Calculated properties

LaZn<sub>4</sub>Ga<sub>2</sub> (Cmmm, #65) (under 5 GPa) was studied in DFT (r2SCAN), where its distance from lanthanum to the furthest atom in its first coordination sphere equals 3.389 Å and its volume change equals -5.314 %.

Within DFT (PBEsol), La<sub>4</sub>Rh<sub>2</sub>Cu<sub>3</sub>Au (Cm, #8) (+1% equibiaxial strain in (001)) is found to have a distance from lanthanum to the furthest atom in its first coordination sphere of 3.358 Å and a lattice strain perpendicular to the (001) planes of -1.208 %.

La3B2C2N2 (C2/m) (-0.5% biaxial strain in the (100) plane) was studied in DFT (r2SCAN), where its distance from lanthanum to the furthest atom in its first coordination sphere equals 2.863 Å and its lattice strain perpendicular to the (100) planes equals 0.259 %.